ScRhNiHg (F-43m) by r2SCAN → V/N 15.8 Å³ per atom
γ-TeO2, under +4.5% shear between [010] and [001] by PBEsol → strain energy 4.584 meV atom⁻¹, shear stress 2.147 GPa
L10 NiFe, ε_[100] = +1.5%, uniaxial by HSE06 (remark: without LO-TO splitting) → highest-frequency Γ mode without LO–TO splitting 252 cm-1
Ta4TiW5 (P4/mmm) by HISS+SOC → V/N 16.6 Å³ per atom